Simulation summary

crystal	case	method	remark	result
reaction Ru(chd)* → Ru* + chd* on Ru(10-11)	chd: 1,3-cyclohexadiene	harmonic transition-state theory on RPBE//rev-vdW-DF2	DFT didn't follow the whole path	log10 of the forward rate constant in s⁻¹ (200 °C) -0.3; log10 of the forward rate constant in s⁻¹ (300 °C) 2.0; log10 of the forward rate constant in s⁻¹ (400 °C) 3.6; log10 of the backward rate constant in s⁻¹ (300 °C, per site at unit coverages) 3.4
gas-phase dissociative ionization e⁻ + Si(O)HMe → Si(O)Me + H⁺ + 2 e⁻	-	CCSD(T)//ωB97X-D3(BJ)	not checked against measurements	thermochemical threshold energy at 0 K 17.19 eV
c-BN	defect pair of the N vacancy and the B vacancy, charge +1, spin 1/2, about Cs symmetry, nucleus: B with 4 N at 1.50 to 1.60 Å, 3.04 Å from the atom with the most spin, mean of 2 alike	PBEsol on HSE06 geometries	-	isotropic ¹¹B hyperfine coupling a -3.47 MHz; axial ¹¹B hyperfine coupling b (A∥ = a + 2b) 0.68 MHz; quadrupole coupling eQVzz/h of ¹¹B -0.89 MHz; net spin on the atom (in its Voronoi cell) 0.000 electrons
bare Ir(111)	reacted SiH(NMe2)3 (split into C6H18N3Si (on Ir) and H (on Ir)), coverage 0.98 per nm²	r2SCAN on r2SCAN+rVV10 geometries	other products may be lower	work function with the adsorbate 3.59 eV
the gas-phase dissociation SnMe3(OH)⁺ → SnMe2(OH) + CH3⁺	-	ωB97M-V//ωB97X-D3(BJ)	not checked against measurements	dissociation energy at 0 K 3.82 eV
aqueous [Mn(HPO4)(H2O)5]	octahedral, sextet, ligand bound by 1 phosphoryl O, protonated at phosphoryl O; ligand, in any protonation state: phosphate	ωB97M-V/SMD//B3LYP-D4 with 12 explicit outer waters	-	total intrinsic atomic orbital charge on the outer waters 0.15 e
unsupported (001) nanosheet comprising 6 cationic layers of orthorhombic Pca21-ZrO2	1 O²⁻ relocated to the positive face from the negative face for every 53 Å², 1 by 2 surface cell, polar direction parallel to c	r2SCAN+rVV10	not checked against measurements	spacing between cation layers 1 and 2 (counted from the polarization's positive face) 2.572 Å; spacing between cation layers 2 and 3 (counted from the polarization's positive face) 2.513 Å; spacing between cation layers 3 and 4 (counted from the polarization's positive face) 2.511 Å; spacing between cation layers 4 and 5 (counted from the polarization's positive face) 2.559 Å; spacing between cation layers 5 and 6 (counted from the polarization's positive face) 2.564 Å
adsorbed SiHCl2 on a NiSi(111) surface terminated by nickel and silicon and already carrying 1.9 acetylacetonate ligands per square nanometer	1.54 nm² cell, acac: acetylacetonate	rev-vdW-DF2	this method missed its lab check on clean surfaces	formation energy (against HCl(g), SiH4(g) and H2(g)) -2.53 eV
coherent epitaxial Re film on Rh(100)	3 atomic layers	r2SCAN+rVV10	-	work function 4.86 eV; shortest distance from the first layer to substrate Rh 2.67 Å; Bader charge per atom of the first layer 0.22 e; magnitude of the top layer's Hirshfeld spin moment per atom 0.00 μB; top layer's d-band centre relative to the Fermi level -0.83 eV
gas-phase reaction BiMe2(iPr) → BiMe2 + iPr	-	a collision-limit estimate on ωB97M-V//PBE0-D3(BJ)	not checked against measurements	log10 of an upper bound on the high-pressure rate constant in s⁻¹ (200 °C) -0.9; log10 of an upper bound on the high-pressure rate constant in s⁻¹ (300 °C) 2.7; log10 of an upper bound on the high-pressure rate constant in s⁻¹ (400 °C) 5.2
TS2 for aqueous Si–Ge hydrolysis of SiH2(OH)-Ge(SiH3)3 (SiGe cluster model) by H2O	3 further explicit waters, in pure water, associative path; at this point: Si-Ge breaks and H transfer	ωB97M-V/SMD//B3LYP-D4	-	Si-Ge Wiberg bond order (bond to the leaving group) 0.18; intrinsic atomic orbital charge on the central Si 1.31 e; intrinsic atomic orbital charge on the leaving Ge -0.58 e
hydrogen-terminated Si0.5Ge0.5 (100)-(2×1) with singly capped dimer atoms, modified by adding 0.8 × 10¹⁴ cm⁻² of HCl	recoil ejection of Cl from the surface, momentum imparted along the outward normal to the topmost atom, Cl, held to the surface by 1 Cl-Si bond, 1.22 nm² surface cell at 0 K	r²SCAN	Bader's method divides the host's own bonds unreliably	mean Bader charge of the Si bonded to it (before the kick) 0.80 e